When a (1 0 0) slab of CaYIr2Ga [Imm2, No. 44] (10.1 Å slab) is calculated with DFT-PBEsol, the DOS near EF (about ±0.2 eV) is 0.494 states/eV per atom. We ran DFT-PBEsol on a (0 1 0) slab of Zr2CrN3 [Immm, No. 71] (9.0 Å slab) (remark: doubtful) and found that its spin polarisation in the vicinity of the Fermi level is -53.00 %. When Ti3NbMoAl3 [P4mm] is calculated with DFT-r2SCAN, the unit-cell parameter a is 3.858 Å and the cell length c is 8.720 Å. When the neutral point defect Ta_{Zr} in ZrTa2 [Fd-3m, No. 227] (24-site supercell, μ_Zr at the Zr-rich limit) is calculated with r2SCAN-L (remark: doubtful: it includes the strain energy of another functional's geometry), the defect formation energy is 0.0 eV. When the point defect Zr_{Ti} (site 1 of 2) in NbTi2SnS8 [C2, No. 5] (sublattice concentration 1/8) is calculated with HSE06+D3(BJ), the DOS near EF (about ±0.4 eV) is 0.227 states/eV per atom. Experiment gives Cu2Te (phase not stated) a formation enthalpy of -10 kcal/mol (298 K). We ran PET-MAD-S 1.6 (machine-learned potential) on Cu2Te (dicopper telluride) [Cmcm, No. 63] (remark: doubtful: it includes the strain energy of another functional's geometry) and found that its E_form is 0.0 eV per atom. When the (100) surface of YScTe [P4/nmm] (6.3 Å film) is calculated with r2SCAN+SOC, the calculated electronic band gap is 0.0 eV. We ran MVS on the neutral point defect Ne_{i} in Zr3TiIn3Se8 [R-3m, No. 166] (supercell of 30 atoms) and found that its DOS near EF (about ±0.4 eV) is 0.562 states/eV per atom. We ran r2SCAN+rVV10+SOC on PbSnSSe [P21/m, No. 11] (remark: doubtful: the cell's symmetry or starting geometry may have kept it from a lower structure) and found that its calculated largest gap near EF is 0.461 eV and its calculated occupied-unoccupied gap is 0.461 eV. We ran DFT-r2SCAN on a neutral Mg vacancy (site 2 of 2) in Mg3CdF8 [Cmmm] (24-atom cell, from the pure elements) (remark: doubtful: it includes the strain energy of another functional's geometry) and found that its defect formation energy is 13.7 eV. We ran DFT-PBEsol on Ga5Ge [Cmmm, No. 65] and found that its DOS near EF (about ±0.2 eV) is 0.364 states/eV per atom. We ran PBEsol+DMFT on TiCrMnAl [F-43m] and found that its calculated electronic band gap is 0.0 eV. We ran vdW-DF3-opt1 on the point defect Ca_{Mg} (next to 5 Mg, 8 Rh and 1 Sc) in Mg4ScRh5 [P4/mmm, No. 123] (sublattice concentration 1/16) and found that its DOS near EF (about ±0.4 eV) is 0.567 states/eV per atom. We ran PBEsol+DMFT on a neutral F vacancy (site 2 of 3) in CrGe2F6 [P-1] (36-atom cell) and found that its largest long-lived d-shell local moment in the paramagnetic state is 3.935 μB and its highest instantaneous on-site magnetic moment of the d electrons is 3.960 μB. When the (001) surface of Ta2WGe3Si3 [C2] (19.8 Å film) is calculated with DFT-HSE06, the calculated electronic band gap is 0.0 eV. We ran r2SCAN+rVV10 on the neutral point defect V_{Au} (site 1 of 4) in AuInSn [Cm, No. 8] (36-atom supercell, referenced to the pure elements) and found that its defect formation energy is 1.1 eV. We ran DFT-HSE06 on a (0 1 0) slab of Zr2Ti3Si4 [P21/c, No. 14] (13.5 Å slab) and found that its calculated electronic band gap is 0.0 eV. When Ti2TaGe2 [P4/mbm, No. 127] is calculated with MS2 (remark: doubtful: it includes the strain energy of another functional's geometry), the E_form is -0.7 eV per atom. When Pt4CoZn3 [Fmmm, No. 69] is calculated with DFT-PBEsol (remark: doubtful: it relaxed to a cell whose proportions differ from the given one's by over 8%), the DOS near EF (about ±0.4 eV) is 0.604 states/eV per atom, the spin polarisation in the vicinity of the Fermi level is -47.99 % and the maximum local spin moment is 1.788 μB. When a neutral Hf vacancy in a sheet of Hf2TiSe2Te4 (27-atom cell, from the pure elements) is calculated with DFT-PBEsol, the defect formation energy is 4.9 eV. When YRhBi2 [P4/nmm] is calculated with DFT-PBEsol (remark: without LO-TO splitting), the highest optical phonon frequency at Γ is 153 cm⁻¹. In the lab, undoped MgSiO3 (enstatite, Pbca) shows a band gap of 8.8 eV (300 K, normal-incidence specular reflectance). When the point defect Sn_{Si} in akimotoite (magnesium metasilicate) [R-3, No. 148] (sublattice concentration 1/14) is calculated with DFT-HSE06 (remark: doubtful: the cell isn't fully relaxed), the calculated largest gap near EF is 7.370 eV and the calculated occupied-unoccupied gap is 7.370 eV. When the (001) surface of Zr2Ag4Zn3 [Fmmm] (6.7 Å film) is calculated with DFT-r2SCAN, the WF is 4.4 eV. We ran DFT-PBEsol on the neutral point defect V_{Ir} in ZrTa2Ir2Ga2 [R-3m, No. 166] (28-atom supercell, referenced to the pure elements) and found that its defect formation energy is 4.4 eV.